DFT results

HSE06 ΔSCF on r²SCAN+rVV10 geometries run on clean (110) surface of GaAs, Si atom (in Cl5Si2; bonded to 3 Cl and Si) of reacted Si2Cl6 (split into Cl5Si2 (on As) and Cl (on Ga)), coverage 0.74 per nm² (remark: not checked against measurements; other products may be lower) finished: ΔEB(Si 2p3/2) relative to Si coordinated by 3 Cl and one Si in Si2Cl6 gas = -1.32 eV
r²SCAN-D4//ωB97X-D3(BJ) run on the gas-phase abstraction Co(acac)2 + Cl → Co(CH3C(O)CHC(CH2)O)(acac) + HCl, acac: acetylacetonate (remark: the same calculation in ωB97M-V missed its lab check on transition metals' reaction enthalpies) finished: 298 K reaction enthalpy = -61.0 kJ mol⁻¹
r²SCAN molecular dynamics run on InP in F-43m, #216, In primary knock-on atom (PKA), bonded to 4 P, 144-atom cell at 0 K, kicked about 3° off [111], 3° from pointing at a bonded neighbour, on a line that passes 0.1 Å from the P atom 2.5 Å ahead (remark: not checked against measurements; from the kinematics of one head-on collision with a free atom) finished: lowest Xe ion impact energy that can deliver the threshold recoil for any residual damage = 11.5 eV, minimum incident electron energy to transfer the threshold displacement energy (any surviving defect) = 422 keV
PBEsol on HSE06 geometries run on beta-Si3N4 in P63/m, #176, complex formed by a substitutional carbon impurity at the silicon site and a substitutional titanium impurity at the silicon site, charge -1, spin 1/2, about Cs symmetry, nucleus: Si with 4 N at 1.71 to 1.73 Å, 3.15 Å from the atom with the most spin (remark: the isotropic part lacks core polarization) finished: ²⁹Si isotropic hyperfine coupling constant = -36.2 MHz, ²⁹Si dipolar hyperfine coupling T (A∥ = a_iso + 2T) = -2.48 MHz
r²SCAN ΔSCF on r²SCAN+rVV10 geometries run on clean (110) surface of RuAl, C atom (bonded to H and 2 C, and to Al and Ru of the surface; one of 2 alike) of intact adsorbed RuCp2, coverage 1.00 per nm² (remark: its lab check passed, but had no case like this; partly dissociated, with a bond stretched by over 18%; at best metastable, as a reacted form is lower) finished: binding energy of the C 1s photoemission line (zero at the Fermi level, calibrated using one measured line) = 284.40 eV
PBEsol on HSE06 geometries run on Si2N2O in Cmc21, B on Si's site next to N on O's site, charge +1, spin 1/2, about C1 symmetry finished: spin population summed over all B atoms = 0.00 electrons, spin population summed over all N atoms = 0.93 electrons, spin population summed over all O atoms = 0.02 electrons, spin population summed over all Si atoms = 0.04 electrons
LAK on r²SCAN geometries run on amorphous indium zinc oxide with an atomic In:Zn ratio of 1:5, Zn atom (bonded to 3 O at 1.86 to 1.94 Å), defect-free, quenched sample 4 (remark: such values missed their lab check; a learned potential made the glass) finished: C_Q (e²qQ/h) of ⁶⁷Zn = 53.2 MHz
r²SCAN + Kubo-Greenwood on PBEsol geometries run on Cu in Fm-3m, #225, iridium atoms randomly occupying copper lattice sites, 2.9 per 100 lattice sites, atoms at rest, averaged over directions finished: ρ_res = 13.8 μΩ cm, concentration-normalised residual resistivity of the defects = 4.8 μΩ cm per % of sites